gas-phase reaction [SbF3]2 → 2 SbF3 / a collision-limit estimate on r2SCAN-D4//PBE0-D3(BJ) (remark: not checked against measurements; the dimer is a loose pair) / log10 of the upper-bound first-order rate constant (s⁻¹) in the high-pressure limit at 200 °C: 12.4
In-Ga-Zn oxide (amorphous, 3:2:1 metal atomic ratio), O atom (bonded to 2 In, 1 Ga and 1 Zn; to 2 Ga and 1 Zn without the defect; 3.14 Å from the defect) at an O vacancy (charge +2; the missing O was bonded to 2 In and 2 Ga; nearest metals In at 2.2 Å, Ga at 2.2 Å, Ga at 2.3 Å, In at 2.4 Å and In at 3.0 Å) / DFT-r2SCAN (remark: such values missed their lab check; a learned potential made the glass; includes a lasting rearrangement of the glass; the sign means little, as η is near 1) / ¹⁷O quadrupole coupling C_Q (eQV_zz/h): -2.74 MHz / asymmetry ηQ of the quadrupole coupling tensor: 0.95
Si–O bond-breaking reaction of the SiO2 model cluster Si(OH)2F-OSiH3 with HF and AcOH in water, microsolvated by 3 additional H2O, c(preassociated etchant) = 1 mol/L, associative path / r2SCAN-D4/SMD//B3LYP-D4 (remark: this method missed its lab check) / ΔG‡ at 25 °C (maximum rise in G from the reactants or any prior minimum): 32.3 kJ mol⁻¹ / log10 of the Eyring rate constant per bond (s⁻¹) at 25 °C and 1 M preassociated etchant: 7.1
gas-phase reaction HfCl3(NHEt) → HfCl3(NH2) + C2H4 / r2SCAN-D4//PBE0-D3(BJ) (remark: not checked against measurements) / enthalpy of activation at 298 K (one step): 286.0 kJ mol⁻¹
Au (Fm-3m, #225), shear plane (001), shear direction [110], remaining stresses zero / DFT-r2SCAN / strain normal to the shear plane at 1.4% shear strain: 0.0 % / strain normal to the shear plane at 3.5% shear strain: 0.3 % / strain normal to the shear plane at 7% shear strain: 1.8 %
α-quartz O2Si, hydrogen–boron complex (H_i–B_Si), charge +1, spin 1/2, about C1 symmetry, nucleus: B with 4 O at 1.37 to 1.60 Å, part of the defect, 1.48 Å from the atom with the most spin / DFT-HSE06 (remark: HSE06, which gave the structure, may spread the hole too far; in a test radical the isotropic part was over 25% off the all-electron value) / boron-11 hyperfine tensor eigenvalue closest to zero: -16.9 MHz / boron-11 HFC principal value (second largest in magnitude): -20.4 MHz / largest-magnitude principal value of the ¹¹B hyperfine tensor: -26.5 MHz / core spin-polarisation contribution to the ¹¹B Fermi contact term: 1.93 MHz
AlN(0001), with NH2 on three in four of the top Al atoms and NH3 on the rest, surface N atom (bonded to H and Al, and to C of the adsorbate; accepting 2 H bonds from N, donating an H bond to N; level with the adsorbate-free surface's top heavy atom; one of 2 alike) beside reacted hexafluorobutadiene (split into C4HF5 (with H from the slab, on N) and F (with no bond to the surface)), coverage 1.00 per nm² / r2SCAN on r2SCAN+rVV10 geometries (remark: the slab has an unscreened polarization field; other products may be lower) / ground-state Bader charge of N: -1.62 e / final-state Bader charge of N, including the core-hole charge: -1.39 e / spread of initial-state N 1s binding-energy shifts over like sites (maximum minus minimum): 0.09 eV
gas-phase reaction La(OiPr)3 + H2O → La(OH)(OiPr)2 + iPrOH / transition-state theory on ωB97M-V//PBE0-D3(BJ) (remark: not checked against measurements; the saddle lies below the separated products; the reactants first form a complex; the barrier from the reactants' complex may be much higher; at the collision or kT/h limit) / common logarithm of the pseudo-unimolecular rate constant in s⁻¹ at 400 °C with the co-reactant at 100 Pa: 6.9